Calculated properties

[ωB97M(2)//PBE0-D3(BJ)] the gas-phase reaction SiCl4 + NH3 → SiCl3(NH2) + HCl (remark: not checked against measurements; the barrier from the reactants' complex may be much higher): one-step activation enthalpy at 298 K relative to the separated reactants = 75.6 kJ mol⁻¹
[r²SCAN-D4//PBE0-D3(BJ)] gas-phase reaction AlF3 + H2O → AlF2(OH) + HF (remark: not checked against measurements; the saddle lies below the separated products; the barrier from the reactants' complex may be much higher): one-step activation enthalpy at 298 K relative to the separated reactants = 10.4 kJ mol⁻¹
[ωB97M(2)//PBE0-D3(BJ)] gas-phase reaction AsH2Ph → AsH + C6H6 (remark: not checked against measurements; the program warned about an electronic state; the products need a change of spin): Δ‡H at 298 K (one step) = 190.0 kJ mol⁻¹
[ωB97M(2)//PBE0-D3(BJ)] gas-phase reaction Mo(NtBu)2(StBu)2 + H2 → Mo(NtBu)2H(StBu) + tBuSH (remark: not checked against measurements): one-step activation enthalpy at 298 K relative to the separated reactants = 132.6 kJ mol⁻¹
[ωB97M-V//PBE0-D3(BJ)] gas-phase reaction AlCl2(NiPr2) → AlCl2(NHiPr) + propene (remark: not checked against measurements): Δ‡H at 298 K (one step) = 290.2 kJ mol⁻¹, single-step barrier height in Gibbs free energy at 298 K and 1 bar = 289 kJ mol⁻¹, single-step barrier height in Gibbs free energy at 500 K and 1 bar = 289 kJ mol⁻¹, single-step barrier height in Gibbs free energy at 700 K and 1 bar = 288 kJ mol⁻¹
[r²SCAN-D4//PBE0-D3(BJ)] gas-phase reaction SiEt4 + H2S → SiEt3(SH) + C2H6 (remark: not checked against measurements; the barrier from the reactants' complex may be much higher): one-step activation enthalpy at 298 K relative to the separated reactants = 189.3 kJ mol⁻¹
[PW6B95-D3(BJ)//ωB97X-D3(BJ)] gas-phase silylation Pt(CH3)3Cp + Si2H6 → Pt(SiH3)(CH3)2Cp + SiH3CH3 (remark: not checked against measurements; part of the path wasn't followed, so the barrier may be higher): enthalpy of activation at 298 K (singlet pathway, from separated reactants) = 133.1 kJ mol⁻¹
[r²SCAN-D4//PBE0-D3(BJ)] gas-phase reaction Ti(OEt)4 + HF → TiF(OEt)3 + EtOH (remark: not checked against measurements; the reactants first form a complex; the barrier from the reactants' complex may be much higher): one-step activation enthalpy at 298 K relative to the separated reactants = -42.7 kJ mol⁻¹
[RPBE//PBE0-D3(BJ)] gas-phase reaction CH3N(CH3)CHO → HN(CH3)2 + CO (remark: the same calculation in ωB97M-V missed its lab check on main-group barriers): one-step enthalpy of activation, 298 K = 302.8 kJ mol⁻¹
[ωB97M(2)//PBE0-D3(BJ)] gas-phase reaction Ga(iPr-amd)3 + H2O → Ga(OH)(iPr-amd)2 + HiPr-amd, iPr-amd: N,N'-diisopropylacetamidinato (remark: not checked against measurements; the barrier from the reactants' complex may be much higher): one-step activation enthalpy at 298 K relative to the separated reactants = 31.4 kJ mol⁻¹
[CCSD(T)//PBE0-D3(BJ)] gas-phase reaction PH2(SH) → PH + H2S (remark: not checked against measurements; the products need a change of spin): Δ‡H at 298 K (one step) = 242.5 kJ mol⁻¹
[CCSD(T)//PBE0-D3(BJ)] gas-phase reaction Sn(vinyl)Cl3 → SnHCl3 + C2H2 (remark: not checked against measurements): Δ‡H at 298 K (one step) = 360.2 kJ mol⁻¹
[PW6B95-D3(BJ)//ωB97X-D3(BJ)] the gas-phase addition WO2Cl2 + N2H4 → WO(NH2NH)(OH)Cl2 (remark: not checked against measurements): enthalpy of activation at 298 K (singlet pathway, from separated reactants) = 35.0 kJ mol⁻¹
[ωB97M-V//PBE0-D3(BJ)] the gas-phase reaction Si(OiPr)4 + NH3 → Si(NH2)(OiPr)3 + iPrOH (remark: not checked against measurements; the barrier from the reactants' complex may be much higher): one-step activation enthalpy at 298 K relative to the separated reactants = 120.8 kJ mol⁻¹, single-step Gibbs energy of the transition state relative to separated reactants at 298 K and 1 bar = 171 kJ mol⁻¹, single-step Gibbs energy of the transition state relative to separated reactants at 500 K and 1 bar = 204 kJ mol⁻¹, single-step Gibbs energy of the transition state relative to separated reactants at 700 K and 1 bar = 236 kJ mol⁻¹
[ωB97M-V//ωB97X-D3(BJ)] homogeneous gas-phase silylation step In(CH₃)₃ + SiH₂Cl₂ → In(SiHCl₂)(CH₃)₂ + CH₄ (remark: not checked against measurements): enthalpy of activation at 298 K (singlet pathway, from separated reactants) = 145.8 kJ mol⁻¹
[r²SCAN-D4//ωB97X-D3(BJ)] gas-phase insertion Si(CH3)3(N(CH3)2) + SiF2 → CH3N(CH3)Si(CH3)2SiF2CH3 (remark: the same calculation in ωB97M-V missed its lab check on activation energies): enthalpy of activation at 298 K (singlet pathway, from separated reactants) = 85.2 kJ mol⁻¹